With DFT-r2SCAN, we obtain for C4CdHgN4 [P-43m] a shear elastic modulus of 2 GPa and an elastic modulus (E) of 5 GPa.